DFT results

With HSE06 ΔSCF on r2SCAN+rVV10 geometries, we obtain for a surface Al atom (bonded to 5 O, and to N of the adsorbate; 1.9 Å below the adsorbate-free surface's top heavy atom) beside intact adsorbed benzotriazole on amorphous Al₂O₃ bearing 7.2 OH groups per square nanometer (coverage 0.90 per nm²) (remark: its lab check passed, but had no case like this; one small patch, and a learned potential made the glass; the surface is metastable, as it has a lower form; its calibration, in a metal, may not carry over) a BE(Al 2p3/2) relative to E_vac of the surface prior to adsorption (single-line experimental calibration) of 79.71 eV.